First-principles data

r²SCAN run on LaSn (space group #63), elements: metals finished: lowest formation energy of an AB + BA antisite defect pair = 3.76 eV
r2SCAN, with faces that a learned potential relaxed and DFT didn't run on BaSrPt2O6 (space group P21/m) finished: E_f (5 nm NP, from slabs relaxed by MLIP, not DFT) = -1.601 eV atom⁻¹
r2SCAN+rVV10 run on KCa7InSn6Te7O42 (space group #143) finished: shear modulus G = 50 GPa, elastic modulus (E) = 129 GPa
r²SCAN run on Ti4NbN5 (space group #166) finished: formation enthalpy = -1.8 eV atom⁻¹
r²SCAN run on Li6Hf2TiN6 (space group P31m) finished: formation enthalpy = -1.3 eV atom⁻¹
r2SCAN+rVV10 run on KBaTeF (space group #129) finished: crystallographic density Dx = 4.42 g/cc, energy relative to competing phases = 108 meV per atom, crystal binding energy relative to isolated atoms = 4.11 eV atom⁻¹
r2SCAN+rVV10 run on Cs5RbPtTe2 (space group #38) finished: shear modulus G = 7 GPa, elastic modulus (E) = 19 GPa
r²SCAN run on Cu2Ga2TeS3 (space group C2) finished: volume = 21 Å³ per atom
r2SCAN+rVV10 run on Li3VSe4 (space group #121), interstitial silver atom (remark: with one Li atom pushed out of its site, may include the filling of a band) finished: binding energy of a single interstitial Ag atom = -0.12 eV
r²SCAN run on MgZrAs2 (space group #186) finished: crystallographic density Dx = 5.28 g/cc, energy relative to competing phases = 8 meV per atom, crystal binding energy relative to isolated atoms = 4.29 eV atom⁻¹, density of states at the Fermi level = 0.23 per eV per atom
r²SCAN run on Ni9SiTe2(001) surface (space group #115) finished: specific surface energy = 0.1 J/m2
r²SCAN run on CaSi2B2O8(1-10) surface (space group #2) finished: specific surface energy = 0.6 J/m2